thallium hexafluoroantimonate in R-3
functional: PET-MAD-S 1.6 (machine-learned potential)
elastic constant C44: 6.56 GPa
Poisson's ratio (Hill average): 0.270
longitudinal speed of sound in a polycrystal: 2.436 km/s
transverse speed of sound in a polycrystal: 1.368 km/s
elastic Debye temperature: 179.3 K